| Formula | Space group | System | Functional | λe-ph | Electronic mean free path ℓ at 300 K [nm] |
|---|---|---|---|---|---|
| C₂NbZr₂ | C2/c, No. 15 | - | r2SCAN | 0.350 | 6.883 |
| Hf₃N₄Ta | Pmm2, No. 25 | under uniaxial strain of +2.25% in the [100] direction | r2SCAN | 0.565 | 5.216 |